Al diffusion along the Σ7 (321)[-111] symmetric tilt grain boundary in fcc Rh
functional: RPBE
remark: the same calculation in r2SCAN missed its lab check
activation energy including any defect formation (along [-111]): 1.73 eV
activation energy including any defect formation (along [1-45]): 1.73 eV
activation energy in the easiest direction minus the bulk's: -1.48 eV
activation energy in the easiest direction minus the bulk's, plus the segregation energy: -1.62 eV

Si diffusion along the Σ19 (116)[1-10] symmetric tilt grain boundary in bcc Mo
functional: DFT (PBEsol)
remark: the same calculation in r2SCAN missed its lab check
activation energy including any defect formation (along [1-10]): 1.51 eV

O diffusion along the coincidence interface of Cu(001) with TiN(001), matched at 13:9 surface cells, rotated by 33.7°, TiN strained by 1.5% and 1.5%
functional: r2SCAN meta-GGA
remark: this method missed its lab check; an idealized interface
activation energy including any defect formation (along [110]): 1.18 eV
activation energy including any defect formation (along [-110]): 1.18 eV
activation energy in the easiest direction minus the bulk's: 0.58 eV
activation energy in the easiest direction minus the bulk's, plus the segregation energy: -1.62 eV

Mn diffusion along the Σ13 (510)[001] symmetric tilt grain boundary in fcc Cu
functional: DFT (PBEsol)
remark: the same calculation in r2SCAN missed its lab check
activation energy including any defect formation (along [001]): 1.08 eV
activation energy including any defect formation (along [1-50]): 2.00 eV
activation energy in the easiest direction minus the bulk's: -0.95 eV
activation energy in the easiest direction minus the bulk's, plus the segregation energy: -1.36 eV